Computed values

With DFT-PBEsol, we obtain for orthorhombic SrNiAuZn₂ in Cmcm a volume of 19 A^3/atom.